Crystal; Space group; Theory; Result
monoclinic MnFeAuC; #10; GGA-PBEsol; "density of states within about 0.4 eV of the Fermi energy 0.691 states/eV per atom; spin polarization near EF -34.88 %; Hill-averaged shear modulus GH 82.21 GPa; Young's modulus (Voigt–Reuss–Hill average) 216.9 GPa; maximum phonon frequency at Γ (simulation cell) 694.2 1/cm; maximum site-projected spin moment 2.125 Bohr magnetons"
Ti4AsPS4; P2/m; BEEF-vdW; density of states within about 0.4 eV of the Fermi energy 0.591 states/eV per atom
monoclinic Nb10CoRh; #12; HSE; "density of states within about 0.4 eV of the Fermi energy 0.685 states/eV per atom; maximum phonon frequency at Γ (simulation cell) 253.3 1/cm"
rhombohedral Ga6AlBi7; #160; r2SCAN+D4; density of states within about 0.4 eV of the Fermi energy 0.083 states/eV per atom